Calculated properties

Cd5Hg7S12 in Pm was studied in WC (remark: doubtful: it includes the strain energy of another functional's geometry), where its enthalpy of mixing ΔH_mix from the R3m end members CdS and HgS equals 2.432 meV per atom.